{"compound": "ordered In0.5Ga0.5S", "space_group": "C2/c, #15", "method": "DFT-r2SCAN", "total magnetic moment per atom [μB/atom]": 0.00}
{"compound": "CsCa8Ga8GeTa3Si6O42", "space_group": "P1", "method": "r²SCANh", "total magnetic moment per atom [μB/atom]": 0.00}
{"compound": "Ta4Ga2C", "space_group": "Pbam, #55", "method": "DFT-r2SCAN", "total magnetic moment per atom [μB/atom]": 0.00}
{"compound": "Li2Rh2ZnAl2Si", "space_group": "P-4m2, #115", "method": "DFT-r2SCAN", "total magnetic moment per atom [μB/atom]": 0.00}
{"compound": "Zn2PtO4", "space_group": "P4122, #91", "method": "DFT-HSE06", "total magnetic moment per atom [μB/atom]": 0.00}
{"compound": "HfZrOs2Ir2Al2", "space_group": "P-4m2, #115", "method": "DFT-r2SCAN", "total magnetic moment per atom [μB/atom]": 0.00}
{"compound": "Ca5Al2Si2N8", "space_group": "Pbcn, #60", "method": "DFT-r2SCAN", "total magnetic moment per atom [μB/atom]": 0.00}
{"compound": "lithium niobite (LiNbO2)", "space_group": "P63/mmc, #194", "method": "DFT-r2SCAN", "total magnetic moment per atom [μB/atom]": 0.00}
{"compound": "Rh15(B6AsO18)(BO3)10", "space_group": "R-3, #148", "method": "B3LYP", "total magnetic moment per atom [μB/atom]": 0.00}
{"compound": "HoAlO3", "space_group": "Pnma", "method": "DFT-r2SCAN", "remark": "4f moments left out", "total magnetic moment per atom [μB/atom]": 0.00}
{"compound": "Ti3Co4Al8", "space_group": "Fm-3m, #225", "method": "DFT-r2SCAN", "total magnetic moment per atom [μB/atom]": 0.00}
{"compound": "Cu2WO4", "space_group": "I41/amd, #141", "method": "r²SCAN+U+rVV10", "total magnetic moment per atom [μB/atom]": 0.00}
{"compound": "Li2PrAlO4", "space_group": "I-42m, #121", "method": "DFT-r2SCAN", "remark": "4f moments left out", "total magnetic moment per atom [μB/atom]": 0.00}
{"compound": "Ni2Cu5Sn4Ge2Sb2", "space_group": "P-3m1, #164", "method": "DFT-r2SCAN", "total magnetic moment per atom [μB/atom]": 0.00}
{"compound": "Sr3Pb3Bi6Te16", "space_group": "R-3m", "method": "r²SCAN+rVV10", "total magnetic moment per atom [μB/atom]": 0.00}
{"compound": "Zr6ON6", "space_group": "P3m1, #156", "method": "DFT-r2SCAN", "total magnetic moment per atom [μB/atom]": 0.00}
{"compound": "MoHg7P12N", "space_group": "P63", "method": "r²SCAN+rVV10", "remark": "the magnetic order is undecided", "total magnetic moment per atom [μB/atom]": 0.00}
{"compound": "ordered ReSe1.5S0.5", "space_group": "P-1, #2", "method": "r²SCAN+rVV10", "total magnetic moment per atom [μB/atom]": 0.00}
{"compound": "Pb3ZrO8", "space_group": "P2/c, #13", "method": "DFT-HSE06", "total magnetic moment per atom [μB/atom]": 0.00}
{"compound": "HgW7F48", "space_group": "Pm, #6", "method": "r²SCAN+rVV10", "total magnetic moment per atom [μB/atom]": 0.00}
{"compound": "dialuminum tritelluride (Al2Te3)", "space_group": "P61, #169", "method": "DFT-r2SCAN", "total magnetic moment per atom [μB/atom]": 0.00}
{"compound": "Lu2O2Te", "space_group": "Pmmn, #59", "method": "DFT-PBEsol", "total magnetic moment per atom [μB/atom]": 0.00}
{"compound": "LuCdAsSe", "space_group": "P63mc, #186", "method": "r²SCAN+rVV10", "total magnetic moment per atom [μB/atom]": 0.00}
{"compound": "In17RuMo2SbO36", "space_group": "P1, #1", "method": "DFT-r2SCAN", "total magnetic moment per atom [μB/atom]": 0.00}
{"compound": "Ti2BiO", "space_group": "Immm, #71", "method": "DFT-r2SCAN", "remark": "the magnetic order is undecided", "total magnetic moment per atom [μB/atom]": 0.22}
{"compound": "Th3Si2", "space_group": "P4/mbm", "method": "DFT-r2SCAN", "total magnetic moment per atom [μB/atom]": 0.00}
{"compound": "AgGe23O47", "space_group": "Pm, #6", "method": "DFT-r2SCAN", "remark": "the magnetic order is undecided", "total magnetic moment per atom [μB/atom]": 0.01}
{"compound": "Rb7CaSbTe3", "space_group": "Immm, #71", "method": "r²SCAN+rVV10", "total magnetic moment per atom [μB/atom]": 0.00}
{"compound": "magnesium difluoride (MgF2)", "space_group": "Fd-3m, #227", "method": "r²SCAN+rVV10", "total magnetic moment per atom [μB/atom]": 0.00}
{"compound": "NaTi9Ta4NS25", "space_group": "P3, #143", "method": "DFT-r2SCAN", "total magnetic moment per atom [μB/atom]": 0.00}
{"compound": "Hf10Tl2Ga3C6", "space_group": "P-6m2, #187", "method": "DFT-r2SCAN", "total magnetic moment per atom [μB/atom]": 0.00}
{"compound": "YHf3N2", "space_group": "P63/mmc, #194", "method": "DFT (LDA)", "total magnetic moment per atom [μB/atom]": 0.00}